First-principles data

compound	case	functional	remark	coverage-induced change in adsorption energy from the clean surface (positive if weaker) [eV]
adsorbed CH$_3$CH$_2$OH on Ru(0001) bearing 1.3 preadsorbed 1,5-cyclooctadiene (cod) molecules per nm²	1.59 nm² cell, cod: 1,5-cyclooctadiene	rev-vdW-DF2	this method missed its lab check on clean surfaces; the clean surface's cell may differ in width; it binds differently on the clean surface	0.15
(CH$_3$)$_3$CNH$_2$ on NH-precovered Ir(111) (7.8 NH/nm²)	surface cell area 1.03 nm²	RPBE//rev-vdW-DF2	the same calculation in rev-vdW-DF2 missed its lab check on clean surfaces; the layer has a lower arrangement that the search missed; it binds differently on the clean surface	0.48
CH adsorbed on Si-terminated tetragonal WSi2(112) precovered with 4.8 Cl per nm²	1.24 nm² cell	RPBE//rev-vdW-DF2	the same calculation in rev-vdW-DF2 missed its lab check on clean surfaces; the surface itself rearranges	0.21
RhCl3 on the Si-terminated RhSi(011) surface (MnP type, axes b < a < c) with a precoverage of 15.2 H per nm²	1.58 nm² cell	r²SCAN+rVV10//rev-vdW-DF2	the same calculation in rev-vdW-DF2 missed its lab check on clean surfaces; an adsorbed state may be short-lived; it may split as it lands	1.23